Simulation summary

Calculations on a random O atom in a-InGaZnO4 (cooling rate 3 K/ps) (defect-free) with LAK with a full core hole on r²SCAN geometries (remark: such values missed their lab check; a learned potential made the glass) yield an O K-edge onset (σ = 0.25 Mb, 1 eV broadening, calibrated to expt. ZnO peak, avg. of 64 sites) of 532.14 eV, a lowest O K-edge XAS onset energy among 64 sites (at a cross section of 0.25 Mb, broadened by 1 eV, aligned to the experimental ZnO peak) of 530.91 eV, a maximum O K-edge absorption onset over 64 sites (cross-section threshold 0.25 Mb, 1 eV broadening, calibrated to the measured ZnO peak) of 533.47 eV, a standard deviation (1σ) of the O K-edge absorption onset over 64 sites of 0.51 eV and an average O K-edge NEXAFS onset energy (8 sites each bonded to 2 Ga and 1 Zn, 0.25 Mb cross-section criterion, 1 eV broadening, aligned using the experimental ZnO peak) of 532.60 eV.